Calculated properties

PBE0-D3(BJ)//ωB97X-D3(BJ) run on gas-phase oxidative addition Rh(EtCp) + CH3CH2I → Rh(C2H5)(EtCp)I (remark: the same calculation in ωB97M-V missed its lab check on transition metals' reaction enthalpies) finished: ΔH_rxn at 298 K = -270.9 kJ/mol
r2SCAN run on rhodium aluminide (space group Pm-3m), free-standing 0.43 nm thick (111) film, 5 atomic planes, both outermost planes Al, [10-1] transport at 300 K (remark: not checked against measurements) finished: G_ball/W (ΔEF = -0.2 eV) = 6.14 G₀/nm, G_ball/W (ΔEF = -0.1 eV) = 4.42 G₀/nm, G_ball/W (ΔEF = +0.1 eV) = 3.92 G₀/nm, G_ball/W (ΔEF = +0.2 eV) = 3.17 G₀/nm
PBEsol with a finer k-mesh on r2SCAN+rVV10 geometries run on a shorted capacitor of polar (Pca21) HfO2 (001) between W(110) electrodes, 8 cation planes thick, bcc W strained to fit the film, abrupt single-domain model, polarization counted from cubic fluorite, with 1/2 H added for each outermost cation at its top interface, polarized toward the top interface (remark: not checked against measurements; includes any change in the interface's reconstruction) finished: H uptake energy of the interface relative to the stoichiometric interface and H2 at 0 K, uncorrected = -0.71 eV per H added
HSE06 on r2SCAN geometries run on amorphous gallium zinc oxide with an atomic Ga:Zn ratio of 1:1, O atom (bonded to 2 Ga and 1 Zn; 3.64 Å from the defect) at an O vacancy holding two H (charge +2; as one H on metal and a hydroxyl; the missing O was bonded to 2 Ga and 1 Zn; nearest metals Ga at 1.5 Å, Zn at 2.4 Å, Ga at 2.5 Å, Zn at 3.1 Å and Zn at 3.3 Å) (remark: such values missed their lab check; a learned potential made the glass) finished: ¹⁷O C_Q = 4.99 MHz
r2SCAN + transition-state theory with a kT/h prefactor run on V_O near the a-HfO2/a-SiO2 interface, 1.3 Å into the amorphous HfO2 from interface 2, total charge +1, reaction: H in the O vacancy → the vacancy + H on a nearby anion (remark: one path at one site in one model; not checked against measurements) finished: decadic logarithm of the forward rate constant in 1/s, corrected for zero-point energy, at 125 °C = -23.9, decadic logarithm of the forward rate constant in 1/s, corrected for zero-point energy, at 400 °C = -8.6
BEEF-vdW on rescaled rev-vdW-DF2 geometries run on H out-diffusion at the ferromagnetic Ni(111) surface, 14.7 H/nm² adlayer (7/cell), weakest-bound atom, 2.15–4.3 Å deep → subsurface ≤ 2.15 Å deep, most stable site of each range, rest on the surface (remark: not checked against measurements) finished: energy barrier for the entire pathway, neglecting zero-point vibrational energy = 0.42 eV
PBEsol run on α-cristobalite SiO2(101) with 4.9 single silanols per nm², band of the O-H stretch of hydrogen-bonded OH bonded to Si (mixed with the O-H stretch of hydrogen-bonded OH bonded to Hf and Si; one mode per cell) at the reacting site after the step O-HfI3* + H2O → O-HfI2(OH)* + HI (earlier: HfI4 binds at O-H and loses I as HI), 1.6 nm² cell (remark: such values missed their lab check in r2SCAN+rVV10; the product may have lower forms) finished: ω_harm = 2980 1/cm
r2SCAN run on hexagonal boron nitride, complex formed by substitutional carbon on the boron site and nitrogen on the boron site, at the measured lattice, charge 0, C1 symmetry, local vibrational mode: the only one, mainly a stretch of N-C (remark: may lie within the host's longitudinal optical band) finished: fraction of the mode's kinetic energy localized on the defect's C atom = 0.48, mode kinetic energy fraction on N at 1.28 Å from the defect's C = 0.33, angle between the c axis and the displacement of the defect C atom = 80 degrees
PBEsol run on perovskite CaTiO3 with 1 La for Ca and 1 K for Ca in 8 formula units, lowest arrangement found, stress-free, space group R3, pseudocubic axes a ≤ b ≤ c (remark: not checked against measurements; the perovskite cell's tilts and polarity may come from its cation order; includes local shifts around the defects) finished: mean Ti polar displacement ⟨ua⟩ = 0.084 Å, mean polar off-centring of titanium along the b axis = 0.084 Å, avg. Ti polar shift ∥ c = 0.084 Å
HSE06 run on zinc-blende SiGe (space group F-43m), P on Si's site next to a vacancy of Si, an ordered alloy, net spin 1 μB at charge -2 and 0 μB at charge -3 (remark: the same atoms are lower as another defect) finished: (-2/-3) thermodynamic transition level above the valence band edge = 1.04 eV, (-2/-3) thermodynamic transition level below the conduction band edge = 0.05 eV
LAK on r2SCAN geometries run on amorphous indium gallium oxide with an atomic In:Ga ratio of 1:2, O atom (bonded to 1 In and 2 Ga; 3.93 Å from the defect) at interstitial H (charge -1; as H on metal; nearest metals In at 1.8 Å, In at 2.0 Å, Ga at 2.7 Å, Ga at 2.9 Å and Ga at 3.0 Å) (remark: such values missed their lab check; a learned potential made the glass; usually not the lowest form at this charge) finished: ¹⁷O C_Q = -5.00 MHz
r2SCAN-D4//ωB97X-D3(BJ) run on product complex (PC) for the silylation NbBr5(g) + Si2Cl6(g) → Nb(SiCl3)Br4(g) + SiBrCl3(g), spin singlet (remark: not checked against measurements) finished: enthalpy relative to the separated reactants at 298 K = 11.0 kJ/mol
HSE06 run on O vacancy holding one H in amorphous In-Si oxide (In:Si = 5:1), local coordination 4 In, mean of 4 sites (remark: a learned potential made the glass; not checked against measurements; in r2SCAN it would probably ionise first at some sites) finished: smallest single-jump barrier for metal-bonded H to form a hydroxyl group, charge state +1 = 0.75 eV
r2SCAN run on vacancy on an As site with N incorporated, near the interface of Al2O3 on GaAs(001) with Ga termination, depth 1.7 Å in GaAs from interface 1, upper cation-terminated GaAs(001)/Al2O3 interface (remark: one site in one model; the defect moves or rebonds away from this site; not checked against measurements) finished: BE w.r.t. free N atom (positive = bound, EF at GaAs CB edge) = 5.48 eV
harmonic transition-state theory on r2SCAN+rVV10//rev-vdW-DF2 run on H2(ads) → 2 H(ads) on Al/Sc-terminated Al3Sc(111), CH3 precoverage 8.6 nm⁻², A = 1.16 nm² (remark: the same calculation in rev-vdW-DF2 missed its lab check on clean surfaces' barriers) finished: log10 of the rate constant of the forward reaction in s⁻¹ at 200 °C = 4.4, log10 of the rate constant of the forward reaction in s⁻¹ at 300 °C = 5.3, log10 of the rate constant of the forward reaction in s⁻¹ at 400 °C = 5.9, lg(k_rev/s⁻¹) at 300 °C, site-normalised, unit coverages = 4.0, common logarithm of the reaction probability per surface collision from the gas phase at 300 °C, layer blocking not included = -6.2
r2SCAN run on interfacial diffusion of Ag at the Cu(111)/Ru(0001) coincidence interface, 13:12 lattice match, 16.1° rotation, strains of -2.7% and -2.7% in Ru (remark: this method missed its lab check; an idealized interface) finished: diffusion activation energy along [-101], including any defect formation = 1.55 eV, diffusion activation energy along [1-21], including any defect formation = 1.55 eV, activation energy in the easiest direction minus the bulk value = -0.25 eV, activation energy in the easiest direction minus the bulk value, plus the segregation energy = -0.28 eV